* periodic (100) heterostructure of rutile-structured TiO2 and GeO2, 1 and 1 cation planes in turn, stress-free, space group Cmmm, the ideal rutile cell's axes: DFT-LDA (remark: the same calculation in r2SCAN+rVV10 missed its lab check; undoped rutile TiO2 comes out much too soft) soft-mode frequency (E ∥ a) 248 1/cm, soft-mode frequency (E ∥ b) 248 1/cm, wavenumber of the soft transverse optical phonon polarised along c 122 1/cm, fraction of the a-axis ionic permittivity due to the soft mode 0.52, soft-mode fraction of the ionic dielectric constant along b 0.52, relative contribution of the soft mode to the lattice dielectric constant along c 0.77
* layered hexagonal (held flat) Al0.75Sc0.25N with La on 8.33% of the cation sites, clamped to the wurtzite phase's (0001) plane at +3% biaxial strain, one quasi-random Al32Sc12La4N48 cell: r²SCAN+rVV10 (remark: not checked against measurements) a-axis lattice constant 3.391 angstrom, lattice parameter c 4.525 angstrom
* amorphous In-Ga-Zn-O (In:Ga:Zn = 2:1:1), In atom (bonded to 5 O; to 6 O without the defect; 2.45 Å from the defect) at an O vacancy (charge +2; the missing O was bonded to 2 In and 1 Zn; nearest metals In at 2.5 Å, In at 2.5 Å, Zn at 2.6 Å, Ga at 2.7 Å and Ga at 3.4 Å): LAK on r²SCAN geometries (remark: such values missed their lab check, which had only other elements; a learned potential made the glass; the sign means little, as η is near 1) QCC C_Q for In-115 -282 MHz
* gas-phase dissociation As(tBu)Cl2⁻ → AsCl2 + tBu⁻: ωB97M-V//ωB97X-D3(BJ) (remark: not checked against measurements) E_diss at 0 K 3.86 eV
* reaction Mo(PhEt)* → Mo* + PhEt* on Mo(110), PhEt: ethylbenzene: optB88-vdW//rev-vdW-DF2 (remark: this method puts whole depositions too far uphill) Δ_rE for separately adsorbed species -0.04 eV
* cubic nickel monoaluminide (Pm-3m), stretched along [110], otherwise unconstrained: r2SCAN meta-GGA (remark: past the first instability in r2SCAN) stored elastic energy at 10% elongation 74.8 meV atom⁻¹, stored elastic energy at 12.5% elongation 112.1 meV atom⁻¹, stored elastic energy at 15% elongation 153.9 meV atom⁻¹, stored elastic energy at 17.5% elongation 199.2 meV atom⁻¹, stored elastic energy at 20% elongation 246.6 meV atom⁻¹, stored elastic energy at 22.5% elongation 294.6 meV atom⁻¹
* GaN in the NaCl (B1) structure containing 37.5% scandium on the metal sites, σ = 0, single SQS configuration, Ga30Sc18N48: DFT (PBEsol) (remark: the same calculation in r2SCAN+rVV10 missed its lab check) energy relative to the wurtzite phase 275.7 meV per formula unit
* hydroxylated w-ZnO(0001) with a bridging OH density of 5.6 nm⁻², band of the skeletal bend at Mo bonded to Cl and four O (mixed with the Zn-O stretch of O bonded to Mo and Zn; the higher in wavenumber of 2 such; one mode per cell) at the reacting site after the step O-H* + MoO2Cl2 → O-MoO2Cl* + HCl, computational cell 1.1 nm² in area: r²SCAN+rVV10 (remark: the slab has an unscreened polarization field; the product may have lower forms) portion of the band attributable to the stated motion 49 %